DFT results

## Al4Te4BrClI2 [No. 1]
LDA results
remark: doubtful: it includes the strain energy of another functional's geometry
energy of mixing from Al2Te2ClI and Al2Te2BrI in the Cm structure: 0.665 meV/atom